Calculated properties

BaCaMgAs2 (barium calcium magnesium arsenide) (Cmc21, orthorhombic) / G0W0 with spin-orbit coupling / theoretical electronic band gap: 1.62 eV
RbNaTa2O6 (rubidium sodium tantalum oxide) (Fm-3m, cubic), start: r²SCAN / GW (G0W0 from r2SCAN) / theoretical electronic band gap: 3.91 eV
Tl2HgTe4 (thallium mercury telluride) (I-42d, tetragonal) / hybrid DFT (HSE06) / theoretical electronic band gap: 1.05 eV
ThPt5Ge (thorium platinum germanide) (R-3, rhombohedral), no spin / DFT (r2SCAN) / theoretical electronic band gap: 0.00 eV
Ca(N3)2 (I422, tetragonal) / DD-RSH-CAM / theoretical electronic band gap: 6.70 eV
BiCdS2Cl (Pnma) / GW (G0W0 from HSE06) / theoretical electronic band gap: 3.16 eV
K2Pb2S3 (P21/m) / DFT (PBEsol) / theoretical electronic band gap: 1.03 eV
LiOH (P1, triclinic) / DFT (r2SCAN) / theoretical electronic band gap: 5.27 eV
PbGe2O6 (P-31m) / HSEsol / theoretical electronic band gap: 2.04 eV
K2RhN2 (potassium rhodium nitride) (P-3m1, trigonal) / DFT (r2SCAN) / theoretical electronic band gap: 0.00 eV
Rb2K2O(O2) (C2/m) / GW (G0W0 from HSE06) / theoretical electronic band gap: 4.09 eV
Ti2AlN (P63/mmc) / hybrid DFT (HSE06) / theoretical electronic band gap: 0.00 eV [lab value: band gap 0 eV (MAX phase, a metal, no gap)]
Na2W4O13 (sodium tungsten oxide) (Cm, monoclinic) / hybrid DFT (HSE06) / theoretical electronic band gap: 2.44 eV [lab value: Na2W4O13 (P-1): band gap 3.1 eV]
MnH3P2O8 (P-1, triclinic) / r2SCAN+U+rVV10 / theoretical electronic band gap: 2.78 eV
NaNi2S2 (sodium nickel sulfide) (I4/mmm, tetragonal) / DFT (r2SCAN) / theoretical electronic band gap: 0.00 eV
LiBiP2O7 (C2) / DFT (r2SCAN) / theoretical electronic band gap: 3.97 eV